Computed values

GeBi2S2Te2, 2D form; DFT-PBEsol (remark: doubtful); IP: 5.64 eV
KSbSeTe, 2D form; revPBE+D3(BJ); IP: 4.48 eV
MgSnS2, sheet, +2% uniaxial strain along a shortest lattice vector; PBE+rVV10L (remark: doubtful); IP: 6.12 eV
GaN, sheet; DFT-r2SCAN; IP: 5.54 eV
InGaSe2, sheet, +2% uniaxial strain along a shortest lattice vector; DFT (LDA) (remark: doubtful); IP: 6.10 eV
GeTe, 2D form, +0.5% biaxial strain in its plane; HSE03; IP: 4.19 eV
Si3H, 2D form, +1% biaxial strain in its plane; DFT-HSE06; IP: 5.09 eV
SnGeSe2, sheet, -1% uniaxial strain along a shortest lattice vector; DFT (LDA) (remark: doubtful: the k-points may have missed a band edge, or a crossing of bands); IP: 4.63 eV
HfSn3Se6S2, 2D form, -0.75% biaxial strain in its plane; DFT-r2SCAN; IP: 6.42 eV
Sn3GeSSe7, sheet, +1% biaxial strain in its plane; DFT-PBE (remark: doubtful); IP: 6.08 eV
HfZrSnSe6, sheet; HSEsol; IP: 6.31 eV
GaSe, 2D form, +2.25% biaxial strain in its plane; PBE0@PBE; IP: 6.51 eV
MoSe2, 2D form, -1.2% uniaxial strain in its plane, at right angles to a shortest lattice vector; DFT-PBEsol; IP: 5.34 eV
BiSbSeTe2, 2D form, +3% uniaxial strain in its plane, at right angles to a shortest lattice vector; PW91; IP: 5.07 eV
HfSSe, 2D form; DFT-PBEsol; IP: 5.71 eV
Mo2SSe3, sheet, +3% uniaxial strain along a shortest lattice vector; LAK (remark: doubtful); IP: 5.48 eV
BiSb3Te6, 2D form, +2% biaxial strain in its plane; HSE06@PBE (remark: doubtful: the k-points may have missed a band edge, or a crossing of bands); IP: 5.32 eV
GeSc2Te4, 2D form; DFT-PBE; IP: 5.38 eV
Sb2Br2ClI3, sheet; DFT-PBE (remark: doubtful); IP: 6.44 eV
WMoS4, sheet, -1% uniaxial strain in its plane, at right angles to a shortest lattice vector; HSE06@PBE; IP: 6.01 eV
SnPbSSe, sheet; DFT (LDA) (remark: doubtful); IP: 3.92 eV
CuCl2, sheet, +1% biaxial strain in its plane; DFT-PBE; IP: 6.64 eV
Zr2S3Se, 2D form, +0.8% biaxial strain in its plane; LDA+SOC; IP: 6.84 eV
CrPS4, 2D form, +0.5% biaxial strain in its plane; DFT-PBE; IP: 5.82 eV
Bi2ScIn3Sb2Te12, 2D form, +3% biaxial strain in its plane; HSEsol; IP: 5.63 eV
GaTe, 2D form; DFT-r2SCAN; IP: 5.52 eV
WMoO6, 2D form, +2.4% uniaxial strain along a shortest lattice vector, other dimensions held; PW91 (remark: doubtful); IP: 7.96 eV
Bi2S3, 2D form; HSE06@PBE; IP: 6.86 eV
Ga4SeS3, 2D form; r2SCAN+D3(BJ) (remark: doubtful); IP: 6.43 eV
HfTiSe4, 2D form, +4% uniaxial strain along a shortest lattice vector; DFT-r2SCAN; IP: 5.59 eV
BiIn2SbTe6, 2D form, +2% uniaxial strain along a shortest lattice vector; DFT-PBEsol; IP: 5.25 eV
WS2, 2D form, +3% biaxial strain in its plane; DFT-PBEsol; IP: 5.60 eV